First-principles data

With DFT (PBEsol), we obtain for tetragonal Ba3ZnN2O (P4/mmm) an energy of formation of -1.1 eV/atom.
With DFT (PBEsol), we obtain for hexagonal ScZrIn (P6_3/mmc) an energy of formation of -0.4 eV/atom.
Calculations on cubic Ba6HfO8 (Fm-3m) with DFT (r2SCAN) yield an energy of formation of -3.0 eV/atom.
With DFT (PBEsol), we obtain for cubic Ba2SbAsO6 (Fm-3m) an energy of formation of -2.0 eV/atom.